Computed values

Crystal & Space group & Functional & Result \\
\hline
trigonal nickel gallium germanide (Ni2GaGe2) & #164 & r2SCAN & density 7.83 g/cm³; energy above competing phases 149 meV/atom; cohesive energy 4.11 eV/atom; states at Fermi level 0.57 per eV per atom \\
trigonal Sc2Ge2Te5 & #164 & r2SCAN+rVV10 & density 5.65 g/cm³; energy above competing phases 72 meV/atom; cohesive energy 3.99 eV/atom \\
monoclinic NaAcN2H2 & #8 & r2SCAN & density 5.73 g/cm³; energy above competing phases -43 meV/atom; cohesive energy 3.89 eV/atom \\
tetragonal intermetallic Ir2Ga2Al & #139 & r2SCAN & density 12.99 g/cm³; energy above competing phases 172 meV/atom; cohesive energy 5.24 eV/atom; states at Fermi level 0.41 per eV per atom \\